Calculated properties

At the GGA-PBEsol level, the (0001) surface plane of Cu4S3 (#166) shows a surface energy of 0.30 J/m².
At the r²SCAN level, Ac3Se4 (#220) shows a net magnetic moment of 0.00 μB per atom.
At the r²SCAN level, KCa2Au4 (I4/mmm) shows a density of 8.73 g/cm³, a cohesive energy of 3.30 eV/atom and a states at Fermi level of 0.34 per eV per atom.
At the r²SCAN level, Pd2USe4 (#88) shows a density of 8.08 g/cm³, an energy above competing phases of 14 meV/atom and a cohesive energy of 4.27 eV/atom.
At the an optimally tuned hybrid (PBE-based, with a spin-orbit correction) level, defect chalcopyrite HgAl2S4 shows a theoretical excess of the least direct gap over the band gap, by the optimally tuned hybrid of 0.04 eV.
According to r²SCAN, the (110) surface plane of Al3H4F5 (#15) has a surface energy of 0.83 J/m².
According to r²SCAN, the (10-12) surface plane of Mn2Ni3Si (#194) has a work function of 4.22 eV.
According to r²SCAN, Co31Pt9Cu6Ge2 (#156) has a density of 11.88 g/cm³, an energy above competing phases of 51 meV/atom, a cohesive energy of 4.83 eV/atom and a states at Fermi level of 0.53 per eV per atom.
At the r²SCAN level, ScHfVAl3 (R3m) shows a formation energy of -0.46 eV per atom.
According to r²SCAN, the (11-21) surface plane of CaBi4Si3O13 (#173) has a surface energy of 0.83 J/m².
At the r2SCAN+rVV10 level, Ba2NbO4 (I4/mmm) shows a formation energy of -3.09 eV per atom.
According to r²SCAN, Al2Ge9 (#51) has a net magnetic moment of 0.00 μB per atom.